First-principles data

crystal  symmetry  case  method  result
orthorhombic NiIrSi$_2$  Pmn2$_1$  (100) face, slab thickness = 6.9 Å  r2SCAN meta-GGA  ⟨d$_{NN}$⟩ 2.285 Å; film thickness (nucleus to nucleus) 5.036 Å; smallest interatomic separation 2.221 Å
NbAs  I41md  (100) surface, 3.4 Å film  GGA-PBEsol  ⟨d$_{NN}$⟩ 2.502 Å; film thickness (nucleus to nucleus) 4.926 Å; smallest interatomic separation 2.463 Å
Ti2CN  R-3m  (10-10) surface, 3.5 Å film  GGA-PBEsol  ⟨d$_{NN}$⟩ 1.982 Å; film thickness (nucleus to nucleus) 2.126 Å; smallest interatomic separation 1.950 Å
α-PbO2-type germanium dioxide  -  (100) face, slab thickness = 4.4 Å  GGA-PBE  ⟨d$_{NN}$⟩ 1.774 Å; film thickness (nucleus to nucleus) 4.157 Å; smallest interatomic separation 1.752 Å
tetragonal Ni$_3$Fe  I4/mmm  (100) face, slab thickness = 3.5 Å  GGA-PBEsol  ⟨d$_{NN}$⟩ 2.372 Å; film thickness (nucleus to nucleus) 1.660 Å; smallest interatomic separation 2.370 Å
orthorhombic aluminum antimonide  Cmcm  (110) face, slab thickness = 12.5 Å  GGA-PBEsol  ⟨d$_{NN}$⟩ 2.750 Å; film thickness (nucleus to nucleus) 11.35 Å; smallest interatomic separation 2.715 Å
orthorhombic CoCuAl$_2$  Pmc2$_1$  (010) face, slab thickness = 10.2 Å  GGA-PBE  ⟨d$_{NN}$⟩ 2.448 Å; film thickness (nucleus to nucleus) 9.171 Å; smallest interatomic separation 2.411 Å
wurtzite zinc telluride  -  (11$\bar{2}$0) face, slab thickness = 4.4 Å  GGA-PBE  ⟨d$_{NN}$⟩ 2.587 Å; film thickness (nucleus to nucleus) 2.588 Å; smallest interatomic separation 2.587 Å
monoclinic YScN$_2$  C2/m  (010) face, slab thickness = 6.7 Å  GGA-PBE  ⟨d$_{NN}$⟩ 2.131 Å; film thickness (nucleus to nucleus) 5.058 Å; smallest interatomic separation 2.056 Å
GeSb2S2Te2  R3m  sheet, 2 layers  rev-vdW-DF2  ⟨d$_{NN}$⟩ 2.799 Å; thickness excluding van der Waals radii 23.46 Å; average spacing between neighboring layers 13.09 Å
tetragonal WMoN  I4$_1$md  (110) face, slab thickness = 7.5 Å  GGA-PBEsol  ⟨d$_{NN}$⟩ 2.013 Å; film thickness (nucleus to nucleus) 6.372 Å; smallest interatomic separation 1.902 Å
orthorhombic GeS  Pnma  sheet, 3 layers  rev-vdW-DF2  ⟨d$_{NN}$⟩ 2.440 Å; thickness excluding van der Waals radii 13.13 Å; average spacing between neighboring layers 5.253 Å